Simulation summary

With r²SCAN+SOC, we obtain for Sr2PtCu (P63/mmc, no. 194) (+1.5% biaxial strain in the (0001) plane) a N(E) within ~0.2 eV of EF of 0.665 states/eV per atom, a strain energy per atom of 4.575 meV atom⁻¹ and an avg. in-plane stress (+ = tension) of 1.485 GPa.
With WC, we obtain for Pt3AgIn2 (P4/mmm, no. 123) (remark: doubtful) a 589 nm reflectivity of 54.79 %, a n(589 nm) of 2.621 and an extinction coefficient k at 589 nm of 3.175.